First-principles data

O vacancy containing two H atoms in an a-InGaZnO4 model cooled at 270 K/ps by DFT-r2SCAN (remark: a learned potential made the glass; not checked against measurements) => σ(ΔE) over sites per H for vacancy filling from H2(g), q_empty = 0, q_filled = 0, EF = E_CBM 0.21 eV, σ(ΔE) over sites per H for vacancy filling from H2(g), q_empty = +2, q_filled = 0, EF = E_CBM 0.41 eV
a-InGaZnO (In:Ga:Zn = 1:1:4), metal atom (of those within 4 Å) whose 1s level changes most at an O vacancy (charge +2) by HSE06 on r2SCAN geometries (remark: such values missed their lab check; a learned potential made the glass; some sites include a lasting rearrangement of the glass) => mean abs(C_Q) of ⁶⁷Zn for 11 sites with Zn as that atom 44.4 MHz, lowest absolute value of C_Q(⁶⁷Zn) across 11 Zn-occupied sites 19.3 MHz, max abs(C_Q) of ⁶⁷Zn over 11 sites where the atom is Zn 55.6 MHz, 1σ spread in the magnitude of C_Q(⁶⁷Zn) across 11 Zn sites 12.3 MHz, size of the quadrupole coupling C_Q of ⁶⁷Zn (mean over the 7 sites where it's bonded to 3 O) 51.3 MHz, size of the quadrupole coupling C_Q of ⁶⁷Zn (mean over the 4 sites where it's bonded to 4 O) 32.4 MHz
gaseous TiCl(NMe2), name: chloro(dimethylamido)titanium by B2GP-PLYP-D3(BJ)//ωB97X-D3(BJ) (remark: not checked against measurements; a ground state's spin is unsure; spin-contaminated) => EA_adiab 0.54 eV, vertical detachment energy of the anion 0.59 eV
RhAs (Pnma, No. 62), r2SCAN-optimized geometry with lattice parameters b < a < c by LAK => ⟨vF⟩ 4.44 ×10⁵ m/s
gaseous SiCl3(NEt2), name: trichloro(diethylamino)silane by ωB97M-V//ωB97X-D3(BJ) => weight of Cl-centered 3p orbitals in the relaxed anion's excess-electron orbital 35 %, weight of Si-centered 3s orbitals in the relaxed anion's excess-electron orbital 27 %, weight of Si-centered 3p orbitals in the relaxed anion's excess-electron orbital 26 %, residual weight of the relaxed anion's extra-electron orbital after projecting out the occupied free-atom shells 4 %, excess-electron orbital RMS radius (optimised anion) 2.1 Å
a-InGaZnO (In:Ga:Zn = 1:2:1), In atom (bonded to 6 O; 3.72 Å from the defect) at interstitial H (charge -1; as H on metal; nearest metals Zn at 1.7 Å, Ga at 1.9 Å, Ga at 2.5 Å, Ga at 2.8 Å and Zn at 3.1 Å) by LAK on r2SCAN geometries (remark: such values missed their lab check, which had only other elements; a learned potential made the glass; usually not the lowest form at this charge; includes a lasting rearrangement of the glass) => ¹¹⁵In quadrupole coupling C_Q (eQV_zz/h) 293 MHz
alpha-Al2O3, nitrogen-on-oxygen substitution (NO), charge +3, C1 symmetry, local vibrational mode: the only one by RPBE at r2SCAN's lattice (remark: its lab check passed, but had no case like this; the structure may be metastable in r2SCAN; may lie within the host's longitudinal optical band) => mode frequency (harmonic) 865 cm^-1
Zr2PdH2 (I4/mmm, No. 139), r2SCAN-relaxed structure by LAK + Boltzmann transport with a constant mean free path (remark: not checked against measurements) => three-axis-averaged transverse orbital Δρ/ρ(0) at Bℓ = 100 T nm (ℓ the mean free path) 1.2 %, three-axis-averaged transverse orbital Δρ/ρ(0) at Bℓ = 1000 T nm (ℓ the mean free path) 38 %, ordinary (orbital) longitudinal magnetoresistance averaged over three axes at a field–mean-free-path product of 100 T nm 0.50 %, ordinary (orbital) longitudinal magnetoresistance averaged over three axes at a field–mean-free-path product of 1000 T nm 12 %
BF3 adsorption complex on clean Cu(111), 1.14 intact molecules per nm² by r2SCAN+rVV10 => Bader charge on the adsorbate (net, positive for electron loss) -0.07 e, change in surface work function due to the adsorbate -0.09 eV
6 ML WS2 with layer sequence (AbA)(BcB)(CaC)(AbA)(BcB)(CaC), atomic planes listed from the bottom, A/B/C for anions and a/b/c for cations by optB86b-vdW (remark: not checked against measurements) => valence band maximum with respect to the top-surface vacuum level -5.418 eV, conduction band edge with respect to the vacuum level above the slab -4.407 eV
antipolar orthorhombic (Pbca) ZrO2 with Sc on 6.25% of the cation sites and compensating vacancies on 1.56% of the O sites, clamped to the polar phase's (111) plane at +2% biaxial strain, in its own lowest orientation, one quasi-random Zr30Sc2O63 cell by DFT-PBEsol (remark: not checked against measurements) => ΔE vs. polar Pca21 film -0.2 meV per formula unit
Mo (Im-3m, No. 229), Zn_Mo at a ⟨100⟩-type edge dislocation, b = ⟨100⟩, ξ ∥ ⟨011⟩, (011) glide plane, defect repeated periodically every 8.9 Å along the line by DFT-PBEsol => nearest-neighbor distance of Zn at the dislocation core 2.52 Å, Löwdin atomic charge of Zn at the dislocation core 1.07 e, distance of the lowest-energy site from the dislocation core centre 1.6 Å, excess Voronoi volume of the lowest-energy site, evaluated in the undecorated dislocation core -6.2 %
tetragonal (P42/nmc) Hf0.5Zr0.5O2 with Ge on 6.25% of the cation sites, clamped to the polar phase's (111) plane at -3% biaxial strain, in its own lowest orientation, one quasi-random Hf15Zr15Ge2O64 cell by DFT-PBEsol (remark: not checked against measurements; the tetragonal cell is distorted, and is tetragonal only on average) => one third of the trace of the optical dielectric tensor 5.14
3C-SiC (F-43m) with Bi on 3.12% of the Si sites (1.5×10²¹ cm⁻³), periodic array of neutral dopants, at the undoped r2SCAN lattice, no spin-orbit coupling by DFT-r2SCAN (remark: not checked against measurements) => penetration of the Fermi level into the conduction band 0.619 eV
interstitial H in amorphous In-Ga oxide (In:Ga = 1:1), 180-atom sample no. 3, Fermi level at the conduction band minimum, against ½H2 by HISS (remark: a learned potential made the glass; the activation energy is too high, to judge by measurements; the highest saddle's energy is only estimated) => sum of the lowest formation energy and the long-range migration barrier, charge +1 0.76 eV
perovskite SrTiO3, (001) film clamped to the lattice of SrMoO3, space group Ima2 by DD-PBE0 on r2SCAN+rVV10 geometries (remark: not checked against measurements) => calculated band gap 3.7 eV
SiI3OCH3 adsorbate on TaSi2(10-12), Si-terminated by r2SCAN+rVV10//rev-vdW-DF2 (remark: the same calculation in rev-vdW-DF2 missed its lab check) => chemisorption or physisorption energy (negative if bound) -0.71 eV, formation energy with respect to gaseous CH4, H2O, SiH4, HI and H2 -2.49 eV
CH3NHCH2CH2* → CH3NHCH2CH* + H* on Ni(111) by RPBE//rev-vdW-DF2 (remark: not checked against measurements) => reaction energy with each species adsorbed separately 0.02 eV
hcp Ca (P63/mmc, No. 194), r2SCAN-relaxed structure by LAK + Boltzmann transport with a constant mean free path (remark: not checked against measurements) => three-axis-averaged transverse orbital Δρ/ρ(0) at Bℓ = 100 T nm (ℓ the mean free path) 3.2 %, three-axis-averaged transverse orbital Δρ/ρ(0) at Bℓ = 1000 T nm (ℓ the mean free path) 78 %, ordinary (orbital) longitudinal magnetoresistance averaged over three axes at a field–mean-free-path product of 100 T nm 1.7 %, ordinary (orbital) longitudinal magnetoresistance averaged over three axes at a field–mean-free-path product of 1000 T nm 35 %
aqueous conversion of [Hf(C2H2O3)(OH)2(H2O)3] (pentagonal bipyramidal, singlet, ligand bound by 1 alcohol O and 1 carboxyl O) to [Hf(C2H2O3)(OH)2(H2O)2] (octahedral, singlet, ligand bound by 1 alcohol O and 1 carboxyl O), balanced by liquid water; ligand, in any protonation state: glycolate by r2SCAN-D4/SMD//B3LYP-D4 with no outer waters (remark: not checked against measurements) => standard ΔG at 25 °C -9.3 kJ mol⁻¹
gaseous Ru(PhEt)(dmbd)⁻, doublet, anion of: (2,3-dimethylbutadiene)(ethylbenzene)ruthenium by ωB97X-D3(BJ) (remark: the ion is at best metastable) => ZPE 8.152 eV
a-InGaZnO (In:Ga:Zn = 1:3:6), O vacancy holding one H (charge 0; as H on metal; the missing O was bonded to 1 In, 2 Ga and 1 Zn; nearest metals Ga at 1.7 Å, Ga at 1.9 Å, Zn at 1.9 Å, In at 2.6 Å and Ga at 3.2 Å) by DFT-HSE06 (remark: not checked against measurements; a learned potential made the glass) => energy above the average of the two neighbouring charge states (positive values indicate a form that is never stable) 1.06 eV
amorphous Ga-Zn-O with Ga:Zn = 1:1, O atom (bonded to 2 Ga and 1 Zn; 3.08 Å from the defect) at interstitial H (charge -1; as H on metal; nearest metals Zn at 1.6 Å, Zn at 1.9 Å, Ga at 2.2 Å, Ga at 3.0 Å and Ga at 3.1 Å) by DFT-r2SCAN (remark: such values missed their lab check; a learned potential made the glass; usually not the lowest form at this charge) => ¹⁷O QCC (C_Q) 5.00 MHz, ηQ 0.51
4H-SiC (P63mc, No. 186), hydrogen–vacancy defect pair (H_i–V_C), 4H polytype, charge -1, C1 symmetry, local vibrational mode: the 2nd highest of 2, a bend or wag of H across its bonds to Si and Si by RPBE at r2SCAN's lattice => harmonic vibrational frequency (96-site supercell) 1030 cm^-1